Calculated properties

compound; symmetry; theory; remark; ΔE_mix vs. C2/m Na2Li2ZrO4 and C2/m Na2Li2ZrS4 [meV atom⁻¹]
Na2Li2ZrSO3; Cm; AM05; doubtful: it includes the strain energy of another functional's geometry; 27.28
Na2Li2ZrS2O2; C2/m, No. 12; HSE06; doubtful: the cell and its end members may not have kept one structure; 55.35